BEEF-vdW run on zinc hafnium arsenide (ZnHfAs₂) [R3̄m, no. 166] finished: cell volume per atom = 20.4 Å^3/atom
GGA-PBEsol run on cubic strontium titanium trioxide [Pm3̄m, no. 221], +1.12% shear strain between [110] and [001] finished: minimum optical phonon frequency ω_min at the Γ point (imaginary modes negative) = -84.15 cm⁻¹, ε_∞ (isotropic average) = 6.309, polarization-averaged long-wavelength refractive index = 2.512 [experiment: unstrained SrTiO3 (Pm-3m): refractive index 2.4028 (at 600 nm); unstrained SrTiO3 (perovskite, Pm-3m): electronic permittivity 5.2]
HSE run on ordered Si₀.₅Ge₀.₂₅Sn₀.₂₅ [Fmm2, no. 42], at 2 GPa finished: computed minimum direct band gap = 0.726 eV
MS0 run on ZnO [P63mc] finished: computed bandgap energy = 0.94 eV [experiment: ZnO (hexagonal): band gap 3.3 eV (4 K, direct)]
PBEsol+SOC run on Heusler TiFe₂Sn [Fm3̄m, no. 225] finished: density of states N(E) averaged over approximately E_F ± 0.2 eV = 0.269 states/eV per atom, mean carrier speed at the Fermi energy = 1.520 10⁵ m/s
HSE run on Mn₄BC [I422, no. 97] (remark: doubtful: the cell and its end members may not have kept one structure) finished: mixing enthalpy with respect to I4/mcm Mn₂B and I4/mcm Mn₂C = 429.5 meV/atom
PET-OMat-S (machine-learned potential) run on ordered Sr₀.₅Ca₀.₅Cu [Amm2, no. 38] finished: minimum optical phonon frequency ω_min at the Γ point (imaginary modes negative) = 100.0 cm⁻¹
GGA-PBEsol run on calcium cadmium zinc telluride (Ca₂CdZn₃Te₆) [P3m1, no. 156] finished: CBM effective mass = 0.12 m0
LMBJ run on rubidium mercury fluoride (RbHgF) [P4/nmm, no. 129], on the lattice of CsHgF finished: computed bandgap energy = 1.53 eV
LMBJ run on sodium magnesium aluminum sulfide (NaMg₂AlS₄) [I4̄2m, no. 121] (remark: doubtful) finished: directionally averaged hole effective mass (harmonic mean) = 2.598 m0
PET-MAD-S 1.6+D3(BJ) (machine-learned potential) run on Cd₄Hg₃S₆Se [R3m, no. 160] finished: c44 = 10.82 GPa, Hill-averaged Poisson ratio = 0.400, v_L (polycrystal) = 3.520 km s⁻¹, transverse acoustic velocity v_T in polycrystalline form = 1.439 km s⁻¹, Debye temperature from elastic constants = 164.2 K
HSE run on HgTlInSnBr₄ [Cm, no. 8] finished: minimum optical phonon frequency ω_min at the Γ point (imaginary modes negative) = -26.81 cm⁻¹
HSE run on cadmium silver titanium sulfide (CdAg₂TiS₄) [I4̄, no. 82], on the lattice of MgAg2TiS4 finished: computed bandgap energy = 2.06 eV
r2SCAN+D3(BJ) run on zirconium tin selenide (ZrSn₂Se₆) [P3̄m1, no. 164] finished: computed minimum direct band gap = 1.216 eV
GGA-PBEsol run on CdGeN2 [I-42d] finished: cell volume per atom = 13.0 Å^3/atom
HSE run on MoRu₂ intermetallic [P6₃/mmc, no. 194] finished: computed bandgap energy = 0.00 eV